Computed values

Compound  Symmetry  Case  Method  Result
Ga$_2$Sb  P6$_3$/mmc, hexagonal  uniaxially strained by -1.2% along [0001]  DFT-LDA  calculated VBM–CBM gap 0.00 eV
BiSbSeTe2  P2/m  -1.5% uniaxial strain along [010]  r2SCAN+rVV10  volume per atom 31.9 Å^3/atom
Y$_5$AsSb$_4$  I4/mmm, tetragonal  -  DFT (PBEsol)  bulk modulus B$_0$ 68 GPa
ZrTaNb4N6  P-6m2  -  DFT-LDA  formation energy from the elements -1.57 eV atom⁻¹